Calculated properties

We ran LDA on KInCl₃ (R3) and found that its formation enthalpy is -1.6 eV/atom.

When SrCdYTaO₆ (F4̄3m) is calculated with PBEsol, the formation enthalpy is -2.4 eV/atom.

When Pd2AgSn (Pmmm) is calculated with TPSS (remark: doubtful: it includes the strain energy of another functional's geometry), the formation enthalpy is -0.4 eV/atom.

We ran PBEsol on Fe₃Au₂ (P4/mmm) and found that its formation enthalpy is 0.2 eV/atom.

We ran PBEsol on TiSnSe₄O₁₂ (P1̄) and found that its formation enthalpy is -1.4 eV/atom.

When Pb4SO3 (P-43m) is calculated with MACE-MPA-0 (machine-learned potential), the formation enthalpy is -0.9 eV/atom.

We ran r²SCAN on MnCo₅Ga₂ (I4/mmm) (remark: doubtful: it includes the strain energy of another functional's geometry) and found that its formation enthalpy is -0.1 eV/atom.

We ran LAK on MoCu₃Te₄ (P4̄3m) (remark: doubtful: it includes the strain energy of another functional's geometry) and found that its formation enthalpy is -0.1 eV/atom.

We ran rev-vdW-DF2 on InHSe (P1̄) and found that its formation enthalpy is -0.3 eV/atom.

When ZnIn₄P₄Se (R3m) is calculated with PBEsol, the formation enthalpy is -0.3 eV/atom.

When Y2ZrC3 (P-3m1) is calculated with AM05 (remark: doubtful: it includes the strain energy of another functional's geometry), the formation enthalpy is -0.3 eV/atom.

We ran SevenNet-l3i5 (machine-learned potential) on SrMg₅Bi₄ (P3̄m1) and found that its formation enthalpy is -0.4 eV/atom.

We ran MACE-MPA-0 (machine-learned potential) on Zn7Cu (Fmmm) and found that its formation enthalpy is 0.0 eV/atom.

When Na₂Ag₂GeSn (P6̄m2) is calculated with SevenNet-l3i5 (machine-learned potential), the formation enthalpy is -0.1 eV/atom.

We ran PET-OMat-S (machine-learned potential) on ScTaMoIr (F-43m) and found that its formation enthalpy is -0.5 eV/atom.

When LaPdInGa2 (Imm2) is calculated with PET-OMat-S (machine-learned potential), the formation enthalpy is -0.7 eV/atom.

We ran LDA on Cs2ZrI3Cl3 (Fmm2) (remark: doubtful: it includes the strain energy of another functional's geometry) and found that its formation enthalpy is -1.9 eV/atom.

When MgCd₃Hg₂Te₆ (C2) is calculated with WC (remark: doubtful: it includes the strain energy of another functional's geometry), the formation enthalpy is -0.3 eV/atom.

When Ta₃Co₄Ag (P3m1) is calculated with PBEsol, the formation enthalpy is 0.3 eV/atom.

We ran PET-OMat-S (machine-learned potential) on Ga₃AlPAs₃ (P3m1) and found that its formation enthalpy is -0.4 eV/atom.

We ran r²SCAN on Cd₂Hg₃S₂Te₃ (Imm2) and found that its formation enthalpy is -0.2 eV/atom.

When C28H10F8Se4 (P21/c) is calculated with rVV10, the formation enthalpy is -0.3 eV/atom.

We ran PET-OMAD-S (machine-learned potential) on GeSb2Se2Te2 (R-3m) and found that its formation enthalpy is 0.0 eV/atom.

We ran PBEsol on SrCa₂Te₃ (C2/m) (C2/m atomic arrangement) and found that its formation enthalpy is -1.7 eV/atom.